V_S–H pair near the amorphous HfO2/1L WS2 heterointerface, 1.5 Å from interface 1, on the WS2 monolayer side by HISS (remark: one site in one model; shallow levels aren't counted; the passivant doesn't stay bonded at the defect; its depth differs with its charge) -> stable charge with the Fermi level at the VBM of monolayer WS2 1 e, stable charge with the Fermi level at the CBM of monolayer WS2 -1 e